DFT results

With PBEsol, we obtain for Ru substituting for Si at the (211) twin boundary in C11b WSi₂ (A = 0.85 nm² per solute) (remark: not checked against measurements; the solute relaxes over 1 Å off that site) a solute segregation energy to the energetically preferred site from a substitutional site in bulk WSi₂ (negative if bound) of -2.60 eV.